First-principles data

[HSE06] O-vacancy defect near the interface of an amorphous ZrO2 film on amorphous Al2O3, 3.2 Å into the amorphous ZrO2 from interface 1, at a site bonded to 3 Zr (remark: one site in one model; a metastable level; the glass itself may hold the carrier; a lower structure may be missing; this method missed its lab check): thermodynamic transition level ε(+2/+1) relative to the valence band maximum of amorphous ZrO2 = 4.45 eV, CTL (+2/+1) depth below the a-ZrO2 CBM = 0.62 eV, thermodynamic transition level ε(+2/+1) relative to the valence band maximum of amorphous Al2O3 = 4.48 eV, CTL (+2/+1) depth below the a-Al2O3 CBM = 0.96 eV